DFT results

Task: estimate the PET-OMat-S (machine-learned potential) result for intermetallic Zr₂AuGa (Cmmm).
Answer: lowest zone-center optical phonon frequency (negative if imaginary) 52.58 1/cm